Q: What does transition-state theory on rev-vdW-DF2//r2SCAN+rVV10 give for MoO2Cl2 adsorbed on a full inhibitor layer of 3-hexyne (bound by hexyne → C6H9* + ½ H2; 3.0 per nm²), less one molecule per cell, on bare Pt(111) surface (1.67 nm² cell) (remark: not checked against measurements; with estimated vibrations)?
A: The Arrhenius activation energy of molecular desorption (400 °C) is 1.04 eV, the log10 of the rate constant of molecular desorption in s⁻¹ (250 °C) is 7.3, the log10 of the rate constant of molecular desorption in s⁻¹ (400 °C) is 9.6 and the log10 of the rate constant of molecular desorption in s⁻¹ (550 °C) is 11.0.

Task: estimate the transition-state theory on r2SCAN+rVV10 result for MoCl5 adsorbed on a full inhibitor layer of 1,3-diisopropylimidazol-2-ylidene (bound by IiPr + H* → C9H17N2*; 0.7 per nm²) on a-SiO2 with a surface OH coverage of 4.1 per nm² (1.45 nm² cell) (remark: not checked against measurements; one patch of a glass that a learned potential made; the slab has a lower form; with estimated vibrations).
Answer: Arrhenius activation energy of molecular desorption (400 °C) 2.34 eV, log10 of the prefactor of molecular desorption in s⁻¹ (400 °C) 19.0, log10 of the rate constant of molecular desorption in s⁻¹ (250 °C) -3.5, log10 of the rate constant of molecular desorption in s⁻¹ (400 °C) 1.5 and log10 of the rate constant of molecular desorption in s⁻¹ (550 °C) 4.7

Q: What does transition-state theory on r2SCAN+rVV10 give for HfCl4 adsorbed on bare Cu(111) surface (0.88 nm² cell)?
A: The Arrhenius activation energy of molecular desorption (250 °C) is 1.13 eV, the log10 of the prefactor of molecular desorption in s⁻¹ (250 °C) is 16.5, the log10 of the rate constant of molecular desorption in s⁻¹ (150 °C) is 3.0, the log10 of the rate constant of molecular desorption in s⁻¹ (250 °C) is 5.6, the log10 of the rate constant of molecular desorption in s⁻¹ (350 °C) is 7.4 and the log10 of the rate constant of molecular desorption in s⁻¹ (450 °C) is 8.6.

Task: estimate the transition-state theory on optB88-vdW//r2SCAN+rVV10 result for Hf(NO3)4 adsorbed on a full inhibitor layer of acetylacetone (enol) (bound by Hacac + NH2* → C5H7O2* + NH3; 3.4 per nm²), less one molecule per cell, on amorphous Si3N4 with surface densities of 4.3 NH2 and 4.3 NH per nm² (1.16 nm² cell) (remark: not checked against measurements; one patch of a glass that a learned potential made; the slab has a lower form; with estimated vibrations).
Answer: Arrhenius activation energy of molecular desorption (250 °C) 1.75 eV, log10 of the rate constant of molecular desorption in s⁻¹ (150 °C) -0.3, log10 of the rate constant of molecular desorption in s⁻¹ (250 °C) 3.7 and log10 of the rate constant of molecular desorption in s⁻¹ (350 °C) 6.4

Q: What does transition-state theory on rev-vdW-DF2//r2SCAN+rVV10 give for MoCl5 adsorbed on a full inhibitor layer of benzotriazole (bound by benzotriazole + OH* → C6H4N3* + H2O; 3.6 per nm²) on a-Al2O3 with a surface OH coverage of 7.2 per nm² (1.11 nm² cell) (remark: not checked against measurements; one patch of a glass that a learned potential made; the slab has a lower form; with estimated vibrations)?
A: The Arrhenius activation energy of molecular desorption (400 °C) is 0.49 eV, the log10 of the rate constant of molecular desorption in s⁻¹ (250 °C) is 11.8 and the log10 of the rate constant of molecular desorption in s⁻¹ (400 °C) is 12.9.

Q: What does transition-state theory on rev-vdW-DF2//r2SCAN+rVV10 give for tetrakis(dimethylamido)hafnium adsorbed on a full inhibitor layer of iodoethane (bound by EtI → C2H5* + I*; 1.7 per nm²), less one molecule per cell, on a-HfO2 with a surface OH coverage of 6.7 per nm² (1.19 nm² cell) (remark: not checked against measurements; one patch of a glass that a learned potential made; with estimated vibrations)?
A: The Arrhenius activation energy of molecular desorption (250 °C) is 1.07 eV, the log10 of the rate constant of molecular desorption in s⁻¹ (150 °C) is 10.0 and the log10 of the rate constant of molecular desorption in s⁻¹ (250 °C) is 12.5.

Task: estimate the transition-state theory on optB88-vdW//r2SCAN+rVV10 result for H2 adsorbed on a full inhibitor layer of hexanethiol (bound by HexSH → C6H13* + S* + ½ H2; 2.6 per nm²) on bare Mo(110) surface (1.54 nm² cell) (remark: r2SCAN+rVV10 missed its lab check on layers' densities and losses).
Answer: Arrhenius activation energy of molecular desorption (250 °C) 0.03 eV, log10 of the rate constant of molecular desorption in s⁻¹ (150 °C) 12.0, log10 of the rate constant of molecular desorption in s⁻¹ (250 °C) 12.1, log10 of the rate constant of molecular desorption in s⁻¹ (350 °C) 12.1 and log10 of the rate constant of molecular desorption in s⁻¹ (450 °C) 12.1

Q: What does transition-state theory on rev-vdW-DF2//r2SCAN+rVV10 give for dicarbonyl(cyclopentadienyl)cobalt adsorbed on a full inhibitor layer of bis(dimethylamino)dimethylsilane (bound by SiMe2(NMe2)2 → SiC6H17N2* + ½ H2; 1.9 per nm²), less one molecule per cell, on bare Ru(0001) surface (1.57 nm² cell) (remark: not checked against measurements; with estimated vibrations)?
A: The Arrhenius activation energy of molecular desorption (250 °C) is 2.96 eV, the log10 of the rate constant of molecular desorption in s⁻¹ (150 °C) is -16.6, the log10 of the rate constant of molecular desorption in s⁻¹ (250 °C) is -9.9 and the log10 of the rate constant of molecular desorption in s⁻¹ (350 °C) is -5.3.

Task: estimate the transition-state theory on r2SCAN+rVV10 result for bis(cyclopentadienyl)dimethylhafnium adsorbed on a full inhibitor layer of 3-hexyne (bound by hexyne → C6H9* + ½ H2; 3.4 per nm²) on bare W(110) surface (1.48 nm² cell) (remark: not checked against measurements; with estimated vibrations).
Answer: Arrhenius activation energy of molecular desorption (250 °C) 0.52 eV, log10 of the prefactor of molecular desorption in s⁻¹ (250 °C) 17.8, log10 of the rate constant of molecular desorption in s⁻¹ (150 °C) 11.6 and log10 of the rate constant of molecular desorption in s⁻¹ (250 °C) 12.8

Task: estimate the transition-state theory on r2SCAN+rVV10 result for MoO2Cl2 adsorbed on a full inhibitor layer of (dimethylamino)trimethylsilane (bound by SiMe3(NMe2) + H* → SiC3H9* + C2H7N; 3.4 per nm²), less one molecule per cell, on amorphous TiO2 with 4.1 OH per nm² (1.46 nm² cell) (remark: not checked against measurements; one patch of a glass that a learned potential made; with estimated vibrations).
Answer: Arrhenius activation energy of molecular desorption (400 °C) 0.84 eV, log10 of the prefactor of molecular desorption in s⁻¹ (400 °C) 18.6, log10 of the rate constant of molecular desorption in s⁻¹ (250 °C) 10.6 and log10 of the rate constant of molecular desorption in s⁻¹ (400 °C) 12.4

Task: estimate the transition-state theory on r2SCAN+rVV10 result for HfCl4 adsorbed on a full inhibitor layer of butanethiol (bound by BuSH → C4H9S* + H*; 2.5 per nm²) on bare TiC(100) surface (1.21 nm² cell) (remark: not checked against measurements; with estimated vibrations).
Answer: Arrhenius activation energy of molecular desorption (250 °C) 2.50 eV, log10 of the prefactor of molecular desorption in s⁻¹ (250 °C) 17.7, log10 of the rate constant of molecular desorption in s⁻¹ (150 °C) -12.0, log10 of the rate constant of molecular desorption in s⁻¹ (250 °C) -6.3 and log10 of the rate constant of molecular desorption in s⁻¹ (350 °C) -2.5

Task: estimate the transition-state theory on rev-vdW-DF2//r2SCAN+rVV10 result for pyridine adsorbed on hydroxylated (-111) surface of monoclinic ZrO2, with 4.5 bridging OH groups per nm² (1.33 nm² cell) (remark: not checked against measurements; includes a rearrangement of the surface).
Answer: Arrhenius activation energy of molecular desorption (250 °C) 1.00 eV, log10 of the rate constant of molecular desorption in s⁻¹ (150 °C) 5.1, log10 of the rate constant of molecular desorption in s⁻¹ (250 °C) 7.4, log10 of the rate constant of molecular desorption in s⁻¹ (350 °C) 8.9 and log10 of the rate constant of molecular desorption in s⁻¹ (450 °C) 10.0

Q: What does transition-state theory on r2SCAN+rVV10 give for MoCl5 adsorbed on a full inhibitor layer of ethanol (bound by EtOH → C2H5O* + ½ H2; 6.7 per nm²) on bare TiN(100) surface (1.78 nm² cell) (remark: not checked against measurements; each molecule is taken to wait as the bound ion; the adsorbed precursor is ionized, so this holds only at about one per cell; with estimated vibrations)?
A: The Arrhenius activation energy of molecular desorption (400 °C) is 1.43 eV, the log10 of the prefactor of molecular desorption in s⁻¹ (400 °C) is 16.8, the log10 of the rate constant of molecular desorption in s⁻¹ (250 °C) is 3.0, the log10 of the rate constant of molecular desorption in s⁻¹ (400 °C) is 6.1 and the log10 of the rate constant of molecular desorption in s⁻¹ (550 °C) is 8.1.

Task: estimate the transition-state theory on HSE06-D3(BJ)//r2SCAN+rVV10 result for (dimethylamino)trimethylsilane adsorbed on GaN(0001), with OH on three in four of the top Ga atoms and H2O on the rest (1.05 nm² cell) (remark: not checked against measurements; the polar slab has an unscreened field; the slab has a lower form).
Answer: Arrhenius activation energy of molecular desorption (250 °C) 0.56 eV, log10 of the rate constant of molecular desorption in s⁻¹ (150 °C) 11.1 and log10 of the rate constant of molecular desorption in s⁻¹ (250 °C) 12.4

Task: estimate the transition-state theory on r2SCAN+rVV10 result for bis(cyclopentadienyl)cobalt adsorbed on a full inhibitor layer of aniline (bound by aniline → C6H6N* + ½ H2; 2.0 per nm²) on bare Co(0001) surface (1.47 nm² cell) (remark: not checked against measurements; the inhibitors move aside, over an unknown barrier; with estimated vibrations).
Answer: Arrhenius activation energy of molecular desorption (250 °C) 0.62 eV, log10 of the prefactor of molecular desorption in s⁻¹ (250 °C) 16.5, log10 of the rate constant of molecular desorption in s⁻¹ (150 °C) 9.1, log10 of the rate constant of molecular desorption in s⁻¹ (250 °C) 10.5 and log10 of the rate constant of molecular desorption in s⁻¹ (350 °C) 11.5